Calculated properties

| compound | case | method | remark | energy relative to the wurtzite phase [meV per formula unit] |
|---|---|---|---|---|
| layered hexagonal phase of Al0.67Sc0.33N with an indium cation fraction of 4.17%, constrained to stay flat | fully relaxed, single Al30Sc16In2N48 SQS | HSE06 on r²SCAN+rVV10 geometries | not checked against measurements | 89.9 |
| rock salt-type Al0.83Sc0.17N:Ga (8.33% of cations) | fully relaxed, single Al36Sc8Ga4N48 SQS | DFT (PBEsol) | the same calculation in r2SCAN+rVV10 missed its lab check | 172.3 |
| zinc blende AlN doped with 16.7% In on the cation sites | fully relaxed, single Al40In8N48 SQS | HSE06 on r²SCAN+rVV10 geometries | not checked against measurements | -9.2 |
| zinc blende Al0.67Sc0.33N with Ca on 4.17% of the cation sites and O on 4.17% of the anion sites | stress-free, one quasi-random Al30Sc16Ca2N46O2 cell | DFT (PBEsol) | not checked against measurements | 124.0 |
| layered hexagonal (held flat) Ga0.75Sc0.25N with Lu on 12.5% of the cation sites | stress-free, one quasi-random Ga30Sc12Lu6N48 cell | HSE06 on r²SCAN+rVV10 geometries | not checked against measurements | 189.7 |
| Mg+Hf co-substituted rocksalt GaN (cation-site fractions: 4.17% Mg, 4.17% Hf) | fully relaxed, single Ga44Mg2Hf2N48 SQS | r²SCAN+rVV10 | this method missed its lab check | 758.6 |
| zinc and titanium co-doped zinc blende GaN, 8.33 at.% Zn and 8.33 at.% Ti on the cation sublattice | fully relaxed, single Ga40Zn4Ti4N48 SQS | r²SCAN+rVV10 | not checked against measurements | -0.2 |
| zinc blende AlN doped with 41.7% Sc on the cation sites | fully relaxed, single Al28Sc20N48 SQS | DFT (PBEsol) | not checked against measurements | 48.9 |
| layered hexagonal phase of Al0.83Sc0.17N with an yttrium cation fraction of 4.17%, constrained to stay flat | fully relaxed, single Al38Sc8Y2N48 SQS | r2SCAN meta-GGA | not checked against measurements | 170.6 |
| layered hexagonal AlN (layers constrained to be planar) co-doped with 4.17% Ca on the cation sublattice and 4.17% O on the anion sublattice | fully relaxed, single Al46Ca2N46O2 SQS | HSE06 on r²SCAN+rVV10 geometries | not checked against measurements | 210.6 |
| rock salt-type Zn0.67Mg0.33O:Sr (8.33% of cations) | fully relaxed, single Zn28Mg16Sr4O48 SQS | DFT (PBEsol) | the same calculation in r2SCAN+rVV10 missed its lab check | 79.4 |
| rock salt AlN with Ca on 16.7% of the cation sites and Zr on 16.7% of the cation sites | stress-free, one quasi-random Al32Ca8Zr8N48 cell | HSE06 on r²SCAN+rVV10 geometries | the same calculation in r2SCAN+rVV10 missed its lab check | 234.1 |
| layered hexagonal (held flat) Ga0.75Sc0.25N with Al on 8.33% of the cation sites | stress-free, one quasi-random Ga32Sc12Al4N48 cell | r2SCAN meta-GGA | not checked against measurements | 264.7 |
| zb-AlN supercell whose cation sublattice is 4.17% beryllium and whose anion sublattice is 4.17% oxygen | fully relaxed, single Al46Be2N46O2 SQS | DFT-LDA | not checked against measurements | 45.1 |
| rs-Zn0.67Mg0.33O with 2.08% Ge and 2.08% charge-compensating vacancies on the cation sites | fully relaxed, single Zn30Mg16GeO48 SQS | DFT (PBEsol) | the same calculation in r2SCAN+rVV10 missed its lab check | 36.0 |
| rock salt ZnO with Li on 25% of the cation sites and Sc on 25% of the cation sites | stress-free, one quasi-random Zn24Li12Sc12O48 cell | DFT (PBEsol) | the same calculation in r2SCAN+rVV10 missed its lab check | -82.5 |
| layered hexagonal phase of GaN with an yttrium cation fraction of 41.7%, constrained to stay flat | fully relaxed, single Ga28Y20N48 SQS | r2SCAN meta-GGA | not checked against measurements | 183.6 |
| sphalerite-type Al0.67Sc0.33N in which compensating vacancies account for 2.08% of the cation positions and 2.08% of the N positions | fully relaxed, single Al31Sc16N47 SQS | r²SCAN+rVV10 | not checked against measurements | 133.8 |
| rock salt Al0.75Sc0.25N with Lu on 4.17% of the cation sites | stress-free, one quasi-random Al34Sc12Lu2N48 cell | HSE06 on r²SCAN+rVV10 geometries | the same calculation in r2SCAN+rVV10 missed its lab check | 179.3 |
| Mg+Si co-substituted rocksalt GaN (cation-site fractions: 25% Mg, 25% Si) | fully relaxed, single Ga24Mg12Si12N48 SQS | DFT-LDA | the same calculation in r2SCAN+rVV10 missed its lab check | 521.1 |
| layered hexagonal AlN alloyed with Zn and Ta (25% and 12.5% of the cation sublattice, respectively), flat layers imposed | fully relaxed, single Al30Zn12Ta6N48 SQS | r2SCAN meta-GGA | not checked against measurements | 172.5 |
| Sc-doped layered hexagonal ZnO with charge-compensating cation vacancies (Sc on 4.17%, vacancies on 2.08% of cation sites), layers held flat | fully relaxed, single Zn45Sc2O48 SQS | DFT (PBEsol) | not checked against measurements | 91.4 |
| layered hexagonal (held flat) GaN with Si on 12.5% of the cation sites and compensating vacancies on 4.17% of the cation sites | stress-free, one quasi-random Ga40Si6N48 cell | r²SCAN+rVV10 | not checked against measurements | 434.3 |
| layered hexagonal phase of Al0.75Sc0.25N with a gallium cation fraction of 8.33%, constrained to stay flat | fully relaxed, single Al32Sc12Ga4N48 SQS | DFT-LDA | not checked against measurements | 94.5 |